First-principles data

Within r2SCAN+rVV10, Pb₈LiCs₆ (space group No. 148) is found to have a formation energy from the elements of -0.32 eV atom⁻¹. NaAl5Ge (space group P4/nmm) was studied in r2SCAN+rVV10, where its density equals 3.05 g/cm3, its decomposition energy (negative if stable) equals 43 meV atom⁻¹, its cohesive energy E_c equals 3.48 eV atom⁻¹ and its density of states at the Fermi level equals 0.29 per eV per atom. Within GGA-PBEsol, EuGe2-type SrGe₂ is found to have a line resistivity at 8 nm linewidth and 300 K (square cross-section) of 96.2 uOhm cm. Ba2Hg3 (space group Immm) was studied in r2SCAN+rVV10, where its calculated bandgap equals 0.00 eV. Within r²SCAN, SnKAs₃O₆ (space group No. 146) is found to have a larger of the average electron and hole effective masses of 6.37 mₑ and a ratio of the larger to the smaller of the average electron and hole effective masses of 5.21. Within r²SCAN, Ti₃Ca₂O₈ (space group No. 10) is found to have a cell volume per atom of 13.0 Å³ per atom. tugarinovite (MoO₂) was studied in r²SCAN (remark: the magnetic order is undecided), where its total magnetic moment per atom equals 0.00 μB/atom. LaKF₄ (space group No. 123) was studied in r2SCAN, at 300 K with vibrations, where its V(300 K) from r2SCAN with phonon contributions equals 17.50 Å³ per atom.